First-principles data

BaUO4 in Pbcm was studied in r²SCAN shifted to the HSE06 gap, where its direct-transition absorption onset at α = 1 × 10⁴ cm⁻¹ equals 4.42 eV, its computed offset of the absorption onset above the band gap equals 0.38 eV, its direct-transition absorption onset at α = 10 × 10⁴ cm⁻¹ equals 4.71 eV, its optical absorption coefficient for vertical transitions at a wavelength of 589 nm equals 0.00 per μm and its ideal solar cell efficiency η (thickness L = 0.5 μm, direct absorption) equals 0.0 %.